Relaxed structures from a DFT study of Fe on In's site at the In core of the 90° Shockley partial in InP (F-43m)

They can include metastable forms and reference structures, such as a clean host or a free molecule. Learned potentials proposed many of the starting structures, and made any amorphous part.

The defect in the dipole's cell (FeIn287P288, net moment 3 μB), relaxed in r2SCAN:
576
Lattice="20.4103 -20.5032 0.021 22.9027 20.5032 -0.0398 0 0 16.707" pbc="T T T"
P 21.226 -17.521 0.023
In 23.619 -16.659 0.025
P 16.278 -14.097 0.023
P 23.509 -14.101 0.012
In 18.695 -13.241 0.019
P 11.416 -10.677 0.031
P 18.671 -10.677 0.01
In 13.841 -9.809 0.008
In 21.085 -9.825 0.004
In 30.683 -6.454 0.009
In 8.963 -6.361 0.022
P 37.67 -3.896 0.017
P 8.88 -3.794 0.024
In 3.969 -2.981 0.02
In 1.129 0.428 0.021
Fe 15.208 0.715 0.021
P 36.875 2.931 0.008
In 39.283 3.842 -0.007
P 17.418 6.424 -0.01
P 24.596 6.421 -0.014
P 31.883 6.355 0.037
In 34.31 7.237 0.007
In 19.815 7.275 -0.016
In 27.021 7.265 -0.006
P 19.831 9.827 -0.004
P 27.055 9.829 -0.006
In 15.043 10.645 0.021
In 22.229 10.692 -0.013
In 29.476 10.686 0.011
P 22.181 13.249 -0.013
P 29.451 13.254 -0.007
In 17.378 14.063 0
In 24.585 14.103 -0.016
P 24.462 16.66 -0.026
In 19.622 17.507 -0.016
P 3.561 -0.441 0.088
In 8.307 0.424 0.059
In 31.878 3.771 0.099
P 14.999 13.187 0.075
In 33.112 -3.06 0.227
P 33.82 -0.647 0.762
P 35.973 -0.532 1.897
In 11.681 0.644 1.852
In 12.664 -6.331 2.042
P 12.736 -3.748 1.954
In 15.237 -2.924 2.031
P 30 -0.501 1.994
P 15.664 -0.378 1.996
P 22.932 -0.428 2.041
In 18.128 0.434 2.036
In 25.382 0.444 1.971
P 25.703 2.991 2.047
P 11.409 3.13 2.047
In 9.059 7.297 2.033
P 17.625 -17.512 2.111
In 20.031 -16.652 2.112
P 19.913 -14.095 2.104
P 27.084 -14.056 2.073
In 15.026 -13.277 2.113
In 22.316 -13.242 2.099
P 15.034 -10.692 2.102
P 22.282 -10.685 2.089
P 29.45 -10.67 2.072
In 31.863 -9.889 2.079
In 10.211 -9.779 2.123
In 17.459 -9.827 2.1
In 24.68 -9.822 2.087
P 31.849 -7.357 2.078
P 17.513 -7.256 2.097
P 24.713 -7.268 2.078
P 10.223 -7.188 2.112
In 19.941 -6.405 2.086
In 27.112 -6.422 2.074
P 27.21 -3.867 2.062
P 5.233 -3.814 2.119
P 20.092 -3.844 2.085
In 22.519 -2.969 2.065
In 29.608 -3.042 2.071
In 36.505 -3.023 2.114
In 7.653 -2.916 2.146
In 4.821 0.434 2.142
In 40.865 0.439 2.069
P 4.404 2.977 2.086
P 18.47 2.983 2.058
In 35.561 3.691 2.107
In 28.165 3.815 2.056
In 6.76 3.904 2.05
In 13.825 3.918 2.066
In 20.876 3.854 2.06
P 35.508 6.302 2.083
P 20.992 6.411 2.073
P 28.24 6.386 2.074
P 13.84 6.453 2.07
In 30.678 7.228 2.13
In 16.243 7.269 2.081
In 23.397 7.28 2.073
P 16.241 9.811 2.103
P 23.433 9.84 2.078
P 30.702 9.813 2.099
In 18.631 10.675 2.085
In 25.845 10.698 2.08
P 18.58 13.225 2.088
P 25.814 13.261 2.076
In 20.967 14.093 2.077
In 28.23 14.126 2.083
P 20.839 16.644 2.065
In 23.225 17.511 2.06
P 22.868 20.059 2.062
In 34.224 -6.496 2.205
P 33.039 2.864 2.232
P 34.163 -3.966 2.346
P 7.296 -0.367 2.255
In 32.34 0.379 2.555
P 12.359 -0.481 4.003
In 28.813 0.428 4.029
In 37.216 0.414 3.996
P 30.644 -4.066 4.141
In 11.608 -2.963 4.114
In 26.084 -2.985 4.148
P 26.425 -0.439 4.117
P 39.691 -0.434 4.144
In 21.728 0.441 4.128
P 22.065 2.989 4.141
In 24.491 3.854 4.134
P 10.254 6.512 4.129
P 21.233 -17.519 4.199
In 23.629 -16.66 4.197
P 16.284 -14.1 4.195
P 23.509 -14.106 4.187
In 18.699 -13.244 4.19
In 25.899 -13.246 4.18
P 11.418 -10.686 4.202
P 18.677 -10.682 4.182
P 25.854 -10.696 4.173
In 28.249 -9.863 4.164
In 13.832 -9.78 4.182
In 21.089 -9.829 4.178
P 21.136 -7.27 4.17
P 28.247 -7.325 4.163
P 13.858 -7.191 4.162
In 30.662 -6.585 4.169
In 16.302 -6.355 4.171
In 23.541 -6.402 4.165
In 9.021 -6.262 4.206
P 37.707 -3.878 4.191
P 16.41 -3.78 4.161
P 23.678 -3.847 4.155
P 9.046 -3.65 4.215
In 3.943 -2.988 4.197
In 18.884 -2.96 4.156
P 3.57 -0.442 4.184
P 19.27 -0.417 4.158
In 1.156 0.433 4.168
In 14.739 0.46 4.212
P 29.354 2.945 4.17
P 14.936 3.005 4.152
P 36.873 2.966 4.184
P 7.873 3.109 4.166
In 39.294 3.84 4.157
In 17.337 3.855 4.158
In 10.241 3.986 4.181
P 31.88 6.337 4.239
P 17.408 6.407 4.172
P 24.607 6.418 4.153
In 34.311 7.225 4.171
In 12.661 7.294 4.16
In 19.806 7.265 4.163
In 27.03 7.275 4.156
P 12.647 9.83 4.162
P 19.826 9.818 4.169
P 27.074 9.846 4.163
In 15.052 10.636 4.198
In 22.223 10.685 4.167
In 29.497 10.722 4.177
P 15.026 13.172 4.243
P 22.175 13.241 4.165
P 29.501 13.305 4.167
In 17.392 14.076 4.18
In 24.577 14.097 4.163
P 24.445 16.651 4.154
In 19.656 17.53 4.155
In 31.862 3.749 4.314
In 32.938 -3.115 4.434
In 8.362 0.595 4.415
P 32.261 -0.626 5.072
In 10.83 0.599 5.729
P 30.186 -0.632 5.918
P 36.18 -0.476 6.147
P 17.521 -7.245 6.247
P 27.194 -3.89 6.244
P 20.089 -3.841 6.234
In 29.593 -3.123 6.215
In 22.514 -2.971 6.238
P 22.903 -0.428 6.218
In 40.9 0.44 6.212
In 25.318 0.464 6.216
P 11.438 3.047 6.201
P 18.488 2.982 6.248
P 25.677 3.006 6.234
In 20.894 3.849 6.236
In 28.124 3.855 6.226
P 13.837 6.435 6.239
P 20.998 6.409 6.248
In 9.06 7.299 6.234
In 23.404 7.272 6.242
P 25.801 13.242 6.25
P 20.849 16.652 6.246
In 23.235 17.522 6.248
P 22.922 20.076 6.24
P 17.617 -17.513 6.291
In 20.027 -16.656 6.289
P 19.908 -14.097 6.282
P 27.083 -14.06 6.283
In 15.072 -13.227 6.281
In 22.314 -13.246 6.277
P 15.052 -10.657 6.267
P 22.279 -10.688 6.269
P 29.451 -10.664 6.258
In 31.859 -9.867 6.276
In 10.214 -9.78 6.289
In 17.475 -9.809 6.265
In 24.677 -9.825 6.259
P 24.707 -7.272 6.255
P 31.85 -7.329 6.282
P 10.227 -7.19 6.289
In 34.242 -6.506 6.348
In 19.946 -6.399 6.251
In 27.11 -6.441 6.253
In 12.667 -6.32 6.276
P 5.2 -3.848 6.278
P 12.738 -3.731 6.289
In 36.52 -3.022 6.269
In 7.606 -2.929 6.288
In 15.243 -2.92 6.289
P 7.002 -0.435 6.338
In 4.63 0.427 6.319
In 18.122 0.437 6.287
P 4.38 2.984 6.277
In 35.654 3.842 6.287
In 6.746 3.895 6.281
In 13.821 3.89 6.253
P 28.227 6.415 6.254
P 35.557 6.406 6.267
In 16.235 7.265 6.264
In 30.664 7.255 6.299
P 16.242 9.81 6.284
P 23.431 9.831 6.252
P 30.698 9.832 6.272
In 18.635 10.667 6.258
In 25.843 10.682 6.252
P 18.592 13.215 6.258
In 20.976 14.098 6.256
In 28.214 14.1 6.251
P 34.197 -3.965 6.447
P 15.662 -0.38 6.408
P 33.23 2.933 6.416
In 33.875 0.45 6.769
P 10.562 -0.448 8.071
In 29.113 0.436 8.145
P 26.615 -0.424 8.224
In 37.373 0.399 8.202
In 28.275 -9.805 8.343
P 21.132 -7.257 8.345
P 28.303 -7.255 8.344
P 13.892 -7.236 8.339
In 16.331 -6.398 8.347
In 23.542 -6.393 8.342
P 30.787 -3.863 8.34
P 16.477 -3.842 8.334
P 23.685 -3.831 8.328
In 18.923 -2.986 8.335
In 26.094 -2.954 8.319
In 11.267 -2.92 8.279
P 19.361 -0.452 8.318
P 39.771 -0.445 8.318
In 21.762 0.448 8.308
P 7.934 2.983 8.34
P 22.071 2.996 8.329
P 29.386 2.978 8.29
P 15.011 3.112 8.339
In 10.287 3.906 8.297
In 17.387 3.915 8.34
In 24.49 3.87 8.325
In 39.299 3.851 8.347
P 24.597 6.425 8.338
P 10.255 6.45 8.306
P 17.444 6.454 8.348
In 12.654 7.267 8.326
In 19.836 7.296 8.34
In 27.02 7.266 8.346
P 12.65 9.803 8.331
P 19.84 9.844 8.35
P 27.051 9.828 8.347
In 22.238 10.698 8.343
P 29.438 13.243 8.347
P 22.185 13.253 8.346
In 17.394 14.043 8.346
In 24.589 14.104 8.342
P 24.463 16.659 8.337
In 19.644 17.502 8.336
P 21.226 -17.519 8.382
In 23.616 -16.652 8.383
P 16.282 -14.091 8.376
P 23.513 -14.094 8.368
In 18.7 -13.236 8.371
In 25.893 -13.196 8.357
P 11.414 -10.671 8.385
P 18.672 -10.671 8.36
P 25.874 -10.648 8.35
In 13.84 -9.808 8.362
In 21.087 -9.82 8.355
In 8.947 -6.378 8.38
In 30.708 -6.427 8.36
P 37.695 -3.916 8.353
P 8.851 -3.82 8.383
In 3.968 -2.983 8.381
In 1.149 0.433 8.402
In 8.177 0.409 8.421
P 36.886 2.937 8.364
In 31.872 3.773 8.444
P 31.881 6.356 8.386
In 34.305 7.246 8.355
In 15.045 10.643 8.373
In 29.471 10.679 8.362
P 15.008 13.187 8.423
P 3.57 -0.441 8.456
In 14.544 0.603 8.538
In 33.194 -3.079 8.609
P 33.94 -0.611 9.224
In 12.065 0.603 9.827
P 35.995 -0.617 10.122
P 12.754 -3.722 10.293
P 30.018 -0.495 10.314
In 25.384 0.45 10.319
P 27.084 -14.06 10.429
P 22.283 -10.68 10.442
P 29.447 -10.67 10.425
In 31.86 -9.893 10.435
In 24.681 -9.816 10.44
P 31.846 -7.359 10.433
P 17.513 -7.257 10.449
P 24.715 -7.261 10.429
In 19.94 -6.405 10.437
In 27.115 -6.414 10.426
In 12.671 -6.304 10.393
P 27.217 -3.857 10.407
P 20.092 -3.844 10.434
In 22.517 -2.965 10.414
In 29.617 -3.037 10.418
In 15.28 -2.931 10.404
P 15.918 -0.445 10.438
P 22.943 -0.425 10.386
In 18.287 0.433 10.434
In 40.861 0.447 10.434
P 4.396 2.977 10.444
P 11.431 3.044 10.377
P 18.512 2.988 10.424
P 25.704 2.997 10.401
In 35.544 3.71 10.442
In 28.164 3.823 10.409
In 6.753 3.897 10.401
In 20.905 3.864 10.424
In 13.79 3.955 10.397
P 35.505 6.313 10.432
P 21.005 6.42 10.43
P 28.241 6.392 10.427
P 13.845 6.484 10.428
In 9.06 7.297 10.382
In 16.25 7.277 10.436
In 23.407 7.285 10.431
P 23.436 9.843 10.435
In 18.637 10.678 10.441
In 25.848 10.698 10.437
P 18.583 13.228 10.448
P 25.813 13.259 10.435
In 20.971 14.094 10.436
In 28.228 14.121 10.441
P 20.84 16.649 10.429
In 23.227 17.514 10.423
P 22.866 20.063 10.436
P 17.631 -17.506 10.468
In 20.039 -16.647 10.471
P 19.913 -14.091 10.459
In 15.027 -13.273 10.464
In 22.317 -13.238 10.455
P 15.034 -10.69 10.456
In 10.214 -9.77 10.477
In 17.46 -9.826 10.452
P 10.232 -7.182 10.464
P 5.228 -3.821 10.478
In 36.515 -3.128 10.457
In 7.648 -2.925 10.511
In 4.802 0.433 10.523
In 30.676 7.236 10.479
P 16.247 9.819 10.456
P 30.704 9.819 10.45
In 34.227 -6.534 10.56
P 7.256 -0.383 10.645
P 33.026 2.882 10.585
P 34.166 -4.001 10.732
In 32.331 0.407 10.945
P 12.351 -0.423 12.211
P 39.568 -0.435 12.445
In 28.817 0.426 12.361
In 37.077 0.418 12.398
P 16.274 -14.107 12.547
P 23.507 -14.106 12.543
In 18.692 -13.249 12.544
In 25.899 -13.248 12.532
P 18.672 -10.686 12.536
P 25.851 -10.697 12.526
In 28.246 -9.866 12.518
In 13.831 -9.774 12.535
In 21.085 -9.831 12.531
P 21.133 -7.271 12.522
P 28.242 -7.327 12.515
P 13.86 -7.186 12.512
In 30.657 -6.593 12.526
In 16.309 -6.367 12.534
In 23.537 -6.4 12.516
P 30.631 -4.074 12.49
P 16.429 -3.801 12.535
P 23.674 -3.844 12.503
In 18.898 -2.966 12.517
In 26.08 -2.981 12.493
In 11.645 -2.886 12.451
P 26.427 -0.435 12.463
In 1.155 0.432 12.546
In 14.748 0.41 12.515
In 21.802 0.443 12.507
P 29.351 2.946 12.52
P 14.936 2.978 12.46
P 22.082 2.994 12.51
P 36.848 2.967 12.516
P 7.883 3.096 12.509
In 17.325 3.844 12.503
In 39.286 3.833 12.505
In 24.504 3.86 12.497
In 10.256 3.967 12.455
P 17.411 6.4 12.522
P 24.614 6.422 12.512
P 10.256 6.499 12.471
In 34.309 7.229 12.528
In 12.659 7.292 12.517
In 19.806 7.265 12.517
In 27.036 7.278 12.515
P 12.644 9.827 12.52
P 19.826 9.819 12.527
P 27.08 9.848 12.519
In 22.223 10.686 12.523
In 29.502 10.727 12.532
P 22.174 13.242 12.524
P 29.512 13.31 12.521
In 17.389 14.062 12.542
In 24.577 14.097 12.52
P 24.444 16.653 12.514
In 19.63 17.529 12.506
P 21.237 -17.519 12.558
In 23.633 -16.66 12.557
P 11.419 -10.683 12.557
In 9.032 -6.248 12.555
P 37.69 -3.889 12.57
P 9.074 -3.64 12.562
In 3.944 -2.99 12.555
P 3.574 -0.442 12.576
P 19.377 -0.436 12.553
P 31.875 6.353 12.59
In 15.052 10.624 12.553
P 15.025 13.157 12.604
In 31.849 3.772 12.669
In 32.921 -3.127 12.806
In 8.378 0.583 12.768
P 32.225 -0.637 13.397
In 10.897 0.645 13.983
P 30.159 -0.648 14.259
P 36.094 -0.479 14.54
In 40.809 0.431 14.545
P 11.43 3.082 14.523
P 17.603 -17.517 14.638
In 20.018 -16.663 14.641
P 19.9 -14.104 14.636
P 27.086 -14.066 14.634
In 22.306 -13.252 14.631
In 15.067 -13.231 14.637
P 15.05 -10.661 14.619
P 22.272 -10.693 14.622
P 29.447 -10.675 14.609
In 31.854 -9.876 14.633
In 10.217 -9.776 14.645
In 17.474 -9.815 14.623
In 24.669 -9.83 14.611
P 17.523 -7.252 14.611
P 24.697 -7.277 14.607
P 31.839 -7.342 14.638
P 10.234 -7.184 14.64
In 27.099 -6.45 14.606
In 19.948 -6.404 14.61
In 12.671 -6.306 14.623
P 27.17 -3.898 14.592
P 5.214 -3.845 14.631
P 20.097 -3.847 14.597
P 12.746 -3.717 14.63
In 29.568 -3.142 14.565
In 22.522 -2.973 14.597
In 36.481 -3.021 14.642
In 7.625 -2.94 14.626
In 15.252 -2.915 14.649
P 22.935 -0.434 14.606
In 18.142 0.426 14.619
In 25.346 0.46 14.586
P 4.397 2.981 14.632
P 18.471 2.978 14.602
P 25.685 3.004 14.596
In 20.879 3.847 14.593
In 35.632 3.828 14.647
In 6.763 3.891 14.621
In 13.826 3.857 14.551
In 28.131 3.85 14.586
P 13.844 6.41 14.588
P 20.995 6.406 14.602
P 28.232 6.413 14.611
P 35.554 6.395 14.618
In 9.063 7.288 14.573
In 16.233 7.26 14.609
In 23.402 7.27 14.598
P 16.24 9.804 14.641
P 23.432 9.83 14.607
P 30.701 9.837 14.628
In 18.631 10.667 14.615
In 25.845 10.683 14.607
P 18.584 13.217 14.625
P 25.807 13.243 14.604
In 20.966 14.103 14.609
In 28.221 14.102 14.602
P 20.831 16.66 14.598
In 23.22 17.525 14.599
P 22.853 20.075 14.578
In 34.23 -6.52 14.704
P 7.067 -0.438 14.73
P 15.682 -0.376 14.736
In 4.679 0.427 14.694
In 30.666 7.26 14.66
P 34.17 -3.987 14.81
P 33.205 2.944 14.755
In 33.746 0.445 15.142
P 10.809 -0.374 16.446
In 29.136 0.426 16.513
In 11.307 -2.912 16.64
P 26.634 -0.433 16.593
In 37.305 0.373 16.633
P 29.394 2.97 16.649
In 10.28 3.929 16.612
In 25.889 -13.204 16.705
P 25.864 -10.658 16.701
In 28.266 -9.824 16.694
P 21.132 -7.263 16.704
P 28.282 -7.278 16.696
P 13.89 -7.234 16.688
In 16.329 -6.396 16.705
In 23.541 -6.399 16.699
P 30.732 -3.904 16.69
P 16.477 -3.836 16.698
P 23.686 -3.838 16.687
In 18.927 -2.985 16.692
In 26.096 -2.959 16.679
P 19.333 -0.449 16.689
P 39.727 -0.444 16.672
In 21.745 0.442 16.677
P 7.946 2.984 16.694
P 14.929 3.002 16.68
P 22.061 2.99 16.683
In 17.315 3.879 16.682
In 24.483 3.865 16.681
P 10.258 6.463 16.659
In 12.665 7.256 16.671
P 12.652 9.792 16.685
